First-principles data

According to r²SCAN + spin-orbit coupling, holes in ZnS2O7 (P-1) (remark: The holes are so heavy that they may hop rather than move in bands, which the calculation assumes) has a Seebeck coefficient at 600 K (doping 1e+18 per cm³) of 778 μV/K, a Seebeck coefficient at 600 K (doping 1e+19 per cm³) of 580 μV/K, a Seebeck coefficient at 600 K (doping 1e+20 per cm³) of 381 μV/K and a Seebeck coefficient at 600 K (doping 1e+21 per cm³) of 179 μV/K.